Compound; Symmetry; Method; Result
tetragonal Nb2N3; No. 115; DFT (r2SCAN); "volumetric mass density 7.36 g/cm^3; energy above the lowest-energy combination of other phases 26 meV atom⁻¹; cohesive energy per atom 6.56 eV per atom; density of states at the Fermi level 0.23 per eV per atom"
triclinic Li10Fe6V(PO4)8; No. 1; r²SCAN+U; energy above the lowest-energy combination of other phases 20 meV atom⁻¹